Mg3IrCu [Cmcm], (100) surface, 8.9 Å film by MS-B86bl => work function 3.65 eV
Ba1 Cu1 O4 [P-1] by GGA-PBEsol => V/N 14.1 A^3/atom